PBEsol (partly with r2SCAN force constants) + T-matrix predicts that H(C) in 3C-carborundum (charge state +1, H relaxed off-center, resembling an interstitial–vacancy pair) (remark: not checked against measurements; the defect's scattering is probably a little low; a charged defect's resonance can depend on the cell's size; from a small supercell, whose images affect the defect strongly) has a frequency of the lowest phonon-scattering resonance, sharp or broad, determined from scattering phase shifts of 4.6 THz.
PBEsol (partly with r2SCAN force constants) + T-matrix predicts that Ta on Ge's site in diamond-cubic Ge (Fd-3m) (charge -1, 2 unpaired electrons) (remark: not checked against measurements; leaves out scattering by the defect's spin or reorientation; from a small supercell, whose images affect the defect strongly; the host's gap nearly or wholly closes in this functional; sensitive to a small gap between the defect's levels) has a frequency of the lowest phonon-scattering resonance, sharp or broad, determined from scattering phase shifts of 1.5 THz.
r2SCAN + T-matrix gives Rh(Mg) in rocksalt magnesium monoxide (charge state +1) (remark: not checked against measurements; the defect's scattering is probably a little low; a charged defect's resonance can depend on the cell's size) a frequency of the lowest phonon-scattering resonance, sharp or broad, determined from scattering phase shifts of 14 THz.
HSE06 (partly with r2SCAN force constants) + T-matrix predicts that Pt on C's site in C (Fd-3m) (charge +2) (remark: not checked against measurements; from a small supercell, whose images affect the defect strongly) has a frequency of the lowest phonon-scattering resonance, sharp or broad, determined from scattering phase shifts of 4.7 THz.